{"formula": "CaLa2TiO6", "sg": "R-3", "case": "on the lattice of CaLa2ZrO6", "xc": "LMBJ", "theoretical bandgap energy [eV]": 3.96}
{"formula": "Ir5GaAl4", "sg": "P4/mmm, #123", "case": "cell parameters taken from Co5GaAl4", "xc": "LAK", "theoretical bandgap energy [eV]": 0.00}
{"formula": "Zr4PSe5", "sg": "C2/m, #12", "xc": "GGA-PBEsol", "theoretical bandgap energy [eV]": 0.00}
{"formula": "Ca3Mn2CoRu3P6", "sg": "F222, #22", "xc": "PBEsol+DMFT", "theoretical bandgap energy [eV]": 0.00}
{"formula": "fcc neptunium dihydride", "xc": "HSE06", "remark": "not the ground state", "theoretical bandgap energy [eV]": 0.00}
{"formula": "Bi3SbV4O16", "sg": "P2, #3", "case": "biaxial ε_∥ = -0.8%, (100) plane", "xc": "revM06", "theoretical bandgap energy [eV]": 4.85}
{"formula": "Mn5CoZn4", "sg": "P4/mmm, #123", "xc": "PBEsol+DMFT", "theoretical bandgap energy [eV]": 0.00}
{"formula": "TiNb2Si2", "sg": "P4/mbm", "case": "-2.25% biaxial strain in the (001) plane, other dimensions held", "xc": "SCAN+rVV10", "theoretical bandgap energy [eV]": 0.00}